First-principles data

| compound | system | method | remark | result |
|---|---|---|---|---|
| Al(Me-amd)Cl₂* → Al(Me-amd)Cl* + Cl* on the Al/Ni-terminated NiAl(110) surface | Me-amd: N,N'-dimethylacetamidinate | RPBE//rev-vdW-DF2 | the saddle has no imaginary mode on a rigid slab; close to its periodic image, so may depend on the cell's size; DFT didn't follow the whole path; the reactant is unbound in this method, so this means little; the top lies below the separated reactants or products | Ea from the adsorbed reactant 0.13 eV |
| reaction MoCp2Cl2* → MoCpCl2* + (Cp)* on Mo(110) | - | RPBE//rev-vdW-DF2 | the path may rise further; it probably has a faster way to split; only an estimate, as no saddle converged; further bonds break past the saddle | Ea from the adsorbed reactant 0.10 eV; transition-state energy relative to the gas-phase reactant -0.83 eV |